Simulation summary

[PBEsol ΔSCF on r2SCAN+rVV10 geometries] pristine aluminum (111) substrate, surface Al atom (bonded to 8 Al, and to N of the adsorbate; level with the adsorbate-free surface's top heavy atom; one of 2 alike) beside the adsorbed product of the step N2H4 → NHNH2* + H* (N2H4 dissociates at a bond to H), adsorbed at an areal density of 0.91/nm² (remark: its lab check passed, but had no case like this; the product may have lower forms): Al 2p3/2 core-level binding energy (CLBE, Fermi-level reference, aligned to one measured peak) = 73.02 eV, binding energy offset of the aluminum 2p3/2 photoemission peak from the substrate's own peak = 0.37 eV
[PBEsol ΔSCF on r2SCAN+rVV10 geometries] β-Si₃N₄(0001) (6.0 NH₂/nm², 6.0 NH/nm²), N atom (in C8H21N3Ta; bonded to 2 H and Ta) of the adsorbed product of the step N-Ta(NtBu)(NEt2)2* + NH3 → N-Ta(NtBu)(NH2)(NEt2)* + HNEt2 (earlier: Ta(NtBu)(NEt2)3 binds at N-H and loses NEt2 as HNEt2), adsorbed at an areal density of 0.67/nm² (remark: not checked against measurements; the product may have lower forms): EB(N 1s) − EB(N 1s of N bonded to 3 H in gas-phase NH₃) = -2.98 eV